{"compound": "BaThRe4Si4C2", "space_group": "P4/mmm", "method": "r²SCAN", "atomic volume [Å³/atom]": 16}
{"compound": "Ba7Cl2F12", "space_group": "P-6", "method": "r²SCAN", "atomic volume [Å³/atom]": 19}
{"compound": "NiGa15AlSn7O40", "space_group": "P1", "method": "r2SCANh", "atomic volume [Å³/atom]": 12}
{"compound": "Sr4ThO2(O2)4", "space_group": "I4/m", "method": "r²SCAN", "atomic volume [Å³/atom]": 14}